Calculated properties

Compound; Space group; System; Method; Defect formation enthalpy ΔHf [eV]
tetragonal Pd5AuCu2; I4/mmm, tetragonal; neutral carbon interstitial defect, 32-atom simulation cell, with respect to the elemental phases; PBEsol; 1.2
trigonal Nb3V2C2N3; P3m1, trigonal; neutral niobium vacancy (site 3 of 3), 40-atom simulation cell, with respect to the elemental phases; PBEsol; 4.2